crystal & space group & system & functional & calculated band gap [eV] \\
\hline
orthorhombic perovskite sodium iron trifluoride(100) slab & - & 8.5 Å thick film & HSE06 & 3.23 \\
YRhZnCd3 & R3m & - & PBEsol+DMFT & 0.00 \\
BaSnS3(001) slab & Pnma & 14.5 Å thick film & HSE06 & 1.94 \\
FrNa2Li3P2 & R-3m & - & HSE06 & 1.43 \\